Computed values

LAK on r2SCAN geometries gives Zn2SnO4 (P4122) with a 6.25% Ta fraction on the Sn sublattice (7.7×10²⁰ cm⁻³) (periodic array of neutral dopants, at the undoped r2SCAN lattice, no spin-orbit coupling) (remark: not checked against measurements) an EF − E_CBM of the pure host at equal electron concentration with a homogeneous compensating background charge of 0.947 eV. PBEsol ΔSCF on r2SCAN geometries gives an Al atom (bonded to 8 Ti at 2.65 to 2.81 Å and 1 Y at 3.41 Å; bonded to the added Y; 0.3 Å into the electrode from the electrode's outer plane) at Y on Hf's site (2.9 Å into the monoclinic HfO2(001) from the electrode's outer plane) in a stack of monoclinic-phase HfO2(001) capacitor with Ti3AlC(001) electrodes (remark: atoms' shifts narrowly missed their lab check; one small model of the interface; the stack's own moments are left out; the frozen core made Al's shifts 12% off in test molecules) an Al 2p XPS chemical shift from the mean line of the electrode interior in the defect-free stack of -0.51 eV, an aluminum 2p chemical shift excluding final-state screening, referred to the average photoemission line inside the electrode when the defect is not present of -0.35 eV and a screening contribution to the Al 2p binding-energy shift, referenced to the average inside the electrode of the defect-free stack of -0.16 eV. DFT-r2SCAN predicts that a Ga atom (bonded to 5 O; 3.77 Å from the defect) at an O vacancy holding two H (charge 0; as two H on metals; the missing O was bonded to 1 In, 2 Ga and 1 Zn; nearest metals Ga at 2.0 Å, Ga at 2.2 Å, In at 2.3 Å, Zn at 2.8 Å and Ga at 3.4 Å) in non-crystalline In–Ga–Zn oxide with [In]:[Ga]:[Zn] = 2:3:1 (remark: not checked against measurements; a learned potential made the glass; with the core hole its sign may differ) has an initial-state ΔBE(Ga 1s) vs. the Ga mean in the defect-free film of -0.40 eV and a Ga 1s binding energy shift without final-state effects, relative to the same atom in the absence of the defect of 0.11 eV. DD-PBE0 predicts that interstitial hydrogen in amorphous indium germanium oxide (In:Ge = 5:1) (remark: a learned potential made the glass; not checked against measurements; only 5 of 18 sites gave a value; in r2SCAN it would probably ionise first at some sites) has a σ(Em,min) over sites, metal-bound H → OH, q = -1 of 0.28 eV.